{"formula": "BaNbP2O8", "sg": "C2/m", "case": "+1.5% uniaxial strain along [100]", "xc": "r2SCAN meta-GGA", "strain-induced change in total energy [meV atom⁻¹]": 0.535, "σ_uniaxial (tensile > 0) [GPa]": 0.843}
{"formula": "ScNi5", "sg": "F-43m", "xc": "HISS", "calculated VBM–CBM gap [eV]": 0.0}
{"formula": "Mg2GeO4", "sg": "Fd-3m", "case": "+3% uniaxial strain along [001], other dimensions held", "xc": "HSE06 hybrid DFT", "average nearest-neighbor distance [Å]": 1.871, "shortest Ge–neighbor distance in the first coordination shell [Å]": 1.790, "maximum first-shell bond length around germanium [Å]": 1.790}
{"formula": "HfZrCuZn", "sg": "P4mm", "xc": "GGA-PBEsol", "⟨ρλ⟩ (orientational average) [10⁻¹⁶ Ω m²]": 11.85, "(ρλ)_ab [10⁻¹⁶ Ω m²]": 10.97, "out-of-plane (c-axis) ρλ product [10⁻¹⁶ Ω m²]": 14.11, "Hill-averaged Poisson ratio": 0.375, "longitudinal acoustic velocity (polycrystalline average) [km/s]": 4.216, "aggregate shear-wave velocity VS [km/s]": 1.884}